First-principles data

We ran r2SCAN on a Zn atom (neighbours O at 1.91, 1.99, 2.09 and 2.26 Å; H at 1.81 Å; nearest metal Zn at 2.81 Å; 1.81 Å from the defect) at an O vacancy holding one H (charge +1; as H on metal; the missing O was bonded to 2 In, 1 Ga and 1 Zn; nearest metals In at 2.1 Å, Zn at 2.2 Å, Ga at 2.2 Å, In at 2.8 Å and Ga at 3.3 Å) in a-InGaZnO4 (cooling rate 3 K/ps) (remark: such values missed their lab check; a learned potential made the glass; includes a lasting rearrangement of the glass) and found that its ⁶⁷Zn quadrupolar coupling constant C_Q is 22.2 MHz and its electric field gradient asymmetry parameter is 0.54.

We ran LAK on r2SCAN geometries on a Zn atom (bonded to 4 O; 3.85 Å from the defect) at interstitial H (charge -1; as H on metal; nearest metals Zn at 1.7 Å, Zn at 1.9 Å, In at 2.2 Å, Zn at 2.7 Å and Ga at 3.5 Å) in non-crystalline In–Ga–Zn oxide with [In]:[Ga]:[Zn] = 1:1:2 (remark: such values missed their lab check; a learned potential made the glass; usually not the lowest form at this charge; the sign means little, as η is near 1) and found that its ⁶⁷Zn quadrupolar coupling constant C_Q is 29.4 MHz.

We ran HSE06 on r2SCAN geometries on a Zn atom (bonded to 4 O at 1.90 to 2.09 Å) in amorphous indium-zinc oxide (1:1 In:Zn) (defect-free, quenched sample 1) (remark: such values missed their lab check; a learned potential made the glass; the sign means little, as η is near 1) and found that its ⁶⁷Zn quadrupolar coupling constant C_Q is -32.2 MHz.

We ran r2SCAN on a Zn atom (bonded to 4 O; 3.71 Å from the defect) at interstitial H (charge -1; as a hydroxyl; nearest metals Ga at 2.3 Å, Zn at 2.4 Å, Ga at 2.7 Å, Ga at 2.8 Å and Zn at 2.9 Å) in amorphous Ga-Zn oxide (Ga:Zn = 1:2) (remark: such values missed their lab check; a learned potential made the glass; metals trap two of the electrons, and in HSE06 such forms are almost never as stable as charge +1) and found that its ⁶⁷Zn quadrupolar coupling constant C_Q is -16.4 MHz and its electric field gradient asymmetry parameter is 0.69.

We ran HSE06 on r2SCAN geometries on a Zn atom (neighbours O at 1.95, 2.02, 2.13 and 2.32 Å; H at 1.62 Å; nearest metal Ga at 2.76 Å; 1.62 Å from the defect) at an O vacancy holding one H (charge -1; as H on metal; the missing O was bonded to 2 Ga and 1 Zn; nearest metals Ga at 1.8 Å, Zn at 2.0 Å, Ga at 2.4 Å, Zn at 2.5 Å and Zn at 3.1 Å) in amorphous In-Ga-Zn oxide (In:Ga:Zn = 1:3:6) (remark: such values missed their lab check; a learned potential made the glass; it may ionize in a larger cell; metals trap two of the electrons, and in HSE06 such forms are almost never as stable as charge +1; the sign means little, as η is near 1) and found that its ⁶⁷Zn quadrupolar coupling constant C_Q is 19.0 MHz and its electric field gradient asymmetry parameter is 0.99.

We ran r2SCAN on a Zn atom (bonded to 4 O; 3.70 Å from the defect) at an O vacancy (charge 0; the missing O was bonded to 4 Zn; nearest metals Zn at 1.5 Å, Zn at 1.9 Å, Zn at 2.2 Å, Zn at 2.3 Å and Zn at 3.3 Å) in amorphous indium-zinc oxide (1:3 In:Zn) (remark: such values missed their lab check; a learned potential made the glass; includes a lasting rearrangement of the glass; the sign means little, as η is near 1) and found that its ⁶⁷Zn quadrupolar coupling constant C_Q is 22.3 MHz and its electric field gradient asymmetry parameter is 0.96.